| compound | space group | case | theory | remark | result |
|---|---|---|---|---|---|
| HfO2(001) (monoclinic, clean surface) | - | surface O atom (bonded to 2 Hf, and to B of the adsorbate; level with the adsorbate-free surface's top heavy atom) beside intact adsorbed BF3, surface coverage 0.95 nm⁻² | HSE06 ΔSCF on r2SCAN+rVV10 geometries | its lab check passed, but had no case like this; the surface is metastable, as it has a lower form; partly dissociated, with a bond stretched by over 18%; at best metastable, as a reacted form is lower; a bond of the surface opens | O 1s core ionization energy (relative to the vacuum level of the surface with no adsorbate, calibrated using one experimental peak) 537.11 eV; O 1s binding energy shift relative to the substrate peak 1.07 eV |
| N diffusion along the (21-31) twin boundary in hcp Ru | - | - | DFT (PBEsol) | the same calculation in r2SCAN missed its lab check | activation energy Q for diffusion parallel to [-12-1-3], incl. any defect formation 0.50 eV; activation energy including any defect formation (in the plane, perpendicular to [-12-1-3]) 1.37 eV; activation energy difference relative to bulk diffusion, along the easiest direction -0.57 eV; activation enthalpy of s·δ·Dgb relative to volume diffusion, lowest-energy direction -2.31 eV |
| H interstitial near the HfO2–Ge(001) interface | - | HfO2 on the lower Ge(001) face, interface 2, 5.3 Å into the Ge, bonded to 2 Ge for q = +1, to 1 Ge for q = -1 | hybrid DFT (HSE06) | one site in one model; its depth differs with its charge; this method missed its lab check | trap energy ET − EV for the +1/-1 transition, referenced to the Ge valence band 0.43 eV; Ec − E(+1/-1), Ge 0.24 eV; thermodynamic transition level ε(+1/-1) relative to the valence band maximum of amorphous HfO2 2.28 eV; trap depth below the conduction band of amorphous HfO2, +1/-1 transition 3.27 eV |
| CHCHCHCHCHC* → CCHCHCHCHC* + H* on Al/Ru-terminated RuAl(110) | - | - | rev-vdW-DF2 | - | length of the breaking C-H bond in the transition state 1.46 Å; abs(ν_imag) at the TS, rigid slab 756 cm⁻¹; net charge on the adsorbate at the saddle point (Bader partitioning) -1.59 e; zero-point energy correction to the forward activation energy -0.16 eV |
| oxygen loss from adsorbed MoOBr4 (MoOBr4* → MoBr4* + O*) on the Mo/Si-terminated (110) slab of tetragonal MoSi2 | - | - | harmonic transition-state theory on optB88-vdW//rev-vdW-DF2 | the same calculation in rev-vdW-DF2 missed its lab check on barriers | log10 of the rate constant of the forward reaction in s⁻¹ at 200 °C 5.3; log10 of the rate constant of the forward reaction in s⁻¹ at 300 °C 6.6; log10 of the rate constant of the forward reaction in s⁻¹ at 400 °C 7.5; log10 kb (s⁻¹ per site, unit coverages) at 300 °C 0.7; log10 of the reaction probability per gas-surface collision at 300 °C 0.0 |
| wurtzite ZnO with substitutional Na on 8.33% of cations, charge-compensated by O vacancies on 4.17% of the O sublattice | - | stress-free, Zn44Na4O46 SQS supercell, one configuration | hybrid DFT (HSE06) | not checked against measurements | a lattice parameter 3.284 Å; lattice parameter c 5.267 Å |
| Ar at the bcc Mo Σ5 (210)[001] symmetric tilt GB | - | one segregated atom for every 0.89 nm² of boundary | RPBE | only its sign in r2SCAN was checked against measurements | free-surface minus interface segregation energy per solute atom (Rice-Wang, negative = embrittling), with the most stable site on either fracture surface -6.62 eV |
| Mo at the Σ9 (221)[1-10] symmetric tilt grain boundary in fcc Rh | - | substitutional at Rh site, 4.62 solute atoms/nm² | LAK + Landauer transport | the same calculation in r2SCAN missed its lab check on pure metals' clean boundaries; may not be converged | increase in resistance-area product over the clean boundary 0.205 fΩ m²; resistance-area product 0.602 fΩ m²; ⟨R⟩, average electron reflection probability 57.8 %; Landauer conductance per unit area 0.9610 ×10¹⁵ S/m² |
| clean CoSi2(111) with the surface stacking sequence Si/Co/Si | - | Cl atom (bonded to Mo) of intact adsorbed MoOCl4, surface coverage 0.91 nm⁻² | RPBE ΔSCF on r2SCAN+rVV10 geometries | not checked against measurements; partly dissociated, with a bond stretched by over 18%; at best metastable, as a reacted form is lower; a charge-transfer final state, so the main line may lie higher | BE(Cl 2p3/2) + Φ(adsorbate-free surface) − BE(Cl 2p3/2, Cl bonded to Mo in MoOCl4 gas) -2.96 eV |
| 4H-carborundum | - | Cl–H defect pair (Cl_{C}–H_{i}), hexagonal C site, spin moment 1 μB in charge state +1 and 0 μB in charge state 0, metastable in charge state +1 | hybrid DFT (HSE06) | such barriers missed their lab check, and real ones can be far lower | height of the crossing point above the initial-state minimum in the configuration coordinate diagram, electron capture at q = +1 0.13 eV; Marcus electron-capture barrier, q = +1 0.03 eV |
| wurtzite gallium(III) nitride | - | Li–H defect pair (Li_{Ga}–H_{i}), charge 0, spin 1/2, about Cs symmetry, nucleus: N with 4 Ga at 1.94 to 1.96 Å, 3.0 Å from the atom with the most spin, mean of 2 alike | hybrid DFT (HSE06) | - | p-orbital spin population in the atom's PAW sphere 0.037 electrons |
| a-In–Ga–Zn–O with cation ratio In:Ga:Zn = 1:3:2 | - | In atom (with a share of the trapped electrons; neighbours O at 2.06, 2.24 and 2.30 Å; nearest metal In at 2.91 Å; 1.34 Å from the defect) at an O vacancy (charge 0; the missing O was bonded to 2 In and 1 Ga; nearest metals In at 1.3 Å, In at 1.8 Å, Ga at 2.9 Å, Zn at 3.3 Å and Zn at 3.5 Å) | DFT (r2SCAN) | not checked against measurements; a learned potential made the glass; with the core hole its sign may differ | In 1s binding energy shift in the initial-state approximation, relative to the In mean in the pristine film 0.36 eV; In 1s BE shift (initial state only, same atom, defective minus pristine) 0.45 eV |
| the gas-phase dissociation Pt(OH)(dmap) → Pt(dmap) + OH | - | dmap: 1-dimethylamino-2-propoxo | B2GP-PLYP-D3(BJ)//ωB97X-D3(BJ) | not checked against measurements | ΔE_diss(0 K) 4.08 eV |
| SiHN(CH3)2_ads → N(CH3)2_ads + SiH_ads on ScSi(010) (Sc/Si-term., c < a < b) | - | - | harmonic transition-state theory on rev-vdW-DF2 | this method missed its lab check on barriers | log10 of the rate constant of the forward reaction in s⁻¹ at 200 °C 10.2; log10 of the rate constant of the forward reaction in s⁻¹ at 300 °C 10.8; log10 of the rate constant of the forward reaction in s⁻¹ at 400 °C 11.2; log10 kb (s⁻¹ per site, unit coverages) at 300 °C 6.0 |
| H-passivated Si(100)-2×1 surface made up of H–Si–Si–H dimers | - | band of the bend of CH bonded to two C and Hf (mixed with the C-C stretch of CH bonded to two C and Hf; the highest in wavenumber of 6 such; 2 modes per cell) at the reacting site after the step Si-H* + HfCp(NMe2)3 → Si-Hf(C5H5)(NMe2)2* + HNMe2, A_cell = 1.2 nm² | r2SCAN+rVV10 | not checked against measurements; the product may have lower forms | IR band intensity per simulation cell (electric field along the surface normal) 4.4 km/mol |
| cubic GaAl3P4 | #215 | Ta dopant on a Ga site, ordered alloy | hybrid DFT (HSE06) | spin-orbit coupling matters here, and is left out; less sure for a partly filled d or f shell | ε(2+/+) − Ev 0.58 eV; Ec − ε(2+/+) 1.72 eV; ε(+/0) − Ev 1.24 eV; Ec − ε(+/0) 1.07 eV |